First-principles data

compound & system & theory & remark & ¹¹⁵In NQCC (C_Q) [MHz] \\
\hline
amorphous-phase InGaZnO₄ & In atom (bonded to 6 O; to 5 O without the defect; 2.71 Å from the defect) at interstitial H (charge +1; as a hydroxyl; nearest metals Zn at 2.4 Å, Zn at 2.5 Å, Zn at 2.6 Å, In at 2.7 Å and Zn at 2.9 Å) & LAK on r2SCAN geometries & such values missed their lab check, which had only other elements; a learned potential made the glass; includes a lasting rearrangement of the glass & 187 \\